Calculated properties

[DFT-HSE06] rock salt magnesia, pair made of a N substitutional on O and a F substitutional on O, charge +1, spin 1/2, about C2 symmetry, nucleus: F with 6 Mg at 2.17 to 2.25 Å, part of the defect, 2.98 Å from the atom with the most spin (remark: in a test radical the isotropic part was over 25% off the all-electron value): principal ¹⁹F hyperfine value (smallest in size) = -11.4 MHz, principal ¹⁹F hyperfine value (middle in size) = -14.3 MHz, principal ¹⁹F hyperfine value (largest in size) = -14.4 MHz, core-polarization part of the isotropic ¹⁹F hyperfine coupling = 0.94 MHz